DFT results

| formula | symmetry | case | functional | remark | result |
|---|---|---|---|---|---|
| Ba2Pt | R-3m, #166 | (11-20)-oriented surface, 13.5 Å film | LDA | - | calculated Eg 0.0 eV |
| TlInCdGeSe4 | I222, #23 | - | LDA | - | atomic volume 25 Å³/atom |
| BaPbZr2O6 | Fm-3m, #225 | - | MS1 | doubtful | directionally averaged hole effective mass (harmonic mean) 1.596 m_e |
| CsMnF4 | P4/n, #85 | neutral manganese-site vacancy, 24-atom cell | HISS | doubtful: the cell, or its vacuum, may be too small for this result | calculated widest band gap in the vicinity of the Fermi level 3.589 eV; calculated highest occupied to lowest unoccupied eigenvalue gap 3.589 eV |
| Cu2ZnSiSe2Te2 | C2 | Ge substituting for Si, 1 in 4 | HSE06 | doubtful: it includes the strain energy of another functional's geometry | substitution energy E_sub 0.2 eV |
| TiNb3C2P2 | P3m1 | (11-20) surface, 8.1 Å film | PBEsol | - | workfunction 4.0 eV |
| Mn2FePt3Ni6 | P4/mmm, #123 | germanium substituting for nickel (next to 4 Mn, 4 Ni and 4 Pt), 1 in 24 | PBEsol | doubtful | total magnetization of the cell 56.19 Bohr magnetons |
| Cs2Co3S4 | C2/m, #12 | potassium substituting for cesium, 1 in 8 | r2SCAN | - | total magnetization of the cell 35.99 Bohr magnetons; maximum spin magnetic moment on a single atom 2.465 Bohr magnetons |
| Hf4SSeTe6 | Pm | - | HSE06+D3(BJ) | - | calculated widest band gap in the vicinity of the Fermi level 0.373 eV; calculated highest occupied to lowest unoccupied eigenvalue gap 0.373 eV |
| ScInTe3 | Cc, #9 | manganese substituting for scandium, 1 in 6 | r²SCAN+rVV10 | - | unit cell dimension a 4.272 Å; unit cell dimension b 21.59 Å; lattice parameter c 7.060 Å; mean dopant-site bond length (CN = 6) 2.884 Å; relative variation of the volume per atom -1.408 % |
| BaAg2SnS2Se2 | C2, #5 | (100)-oriented surface, 4.1 Å film | HSE06 | - | calculated direct band gap 2.863 eV |
| Hf5Te4 | I4/m, #87 | - | rev-vdW-DF2 | - | calculated Eg 0.0 eV |
| CoTi2Ge2 | P4/mbm, #127 | (100)-oriented surface, 9.1 Å film | HSE06 | doubtful: it includes the strain energy of another functional's geometry | surface formation energy 1.9 J/m^2 |
| Ta2RuNiSi2 | R3m, #160 | neutral silicon-site vacancy (4-fold site), 24-atom cell, from the pure elements | HSE06 | doubtful: it includes the strain energy of another functional's geometry | ΔEf 4.9 eV |
| Au5Cu4Ga2 | C2/m, #12 | - | PBEsol | - | θD^el 192.1 K |
| Sc3Bi2Se | C2/m, #12 | neutral bismuth-site vacancy (site 3 of 3), 36-atom cell, from the pure elements | PBEsol | - | ΔEf 2.6 eV |